DFT results

Within RPBE ΔSCF on r2SCAN+rVV10 geometries, a surface Cu atom (bonded to 7 Cu, and to N of the adsorbate; 0.1 Å above the adsorbate-free surface's top heavy atom; one of 4 alike) beside the adsorbed product of the step N2H4 → NH2* + NH2* (N2H4 dissociates at its N-N bond) on pristine Cu(110) (coverage 0.93 per nm²) (remark: the product may have lower forms) is found to have a Cu 2p3/2 core-level binding energy relative to EF (calibrated against one experimental peak) of 932.33 eV and a Cu 2p3/2 core-level shift with respect to the substrate line of -0.48 eV.

A Cu atom (in C5H7CuO2; bonded to 2 O, and to 2 W of the surface) of the adsorbed product of the step Cu(acac)2 → Cu(acac)* + acac* on pristine W(110) (coverage 0.88 per nm²) was studied in RPBE ΔSCF on r2SCAN+rVV10 geometries (remark: its lab check passed, but had no case like this; its calibration, in a metal, may not carry over; the product may have lower forms; less sure for a transition metal in a compound), where its Cu 2p3/2 core-level binding energy relative to EF (calibrated against one experimental peak) equals 932.48 eV.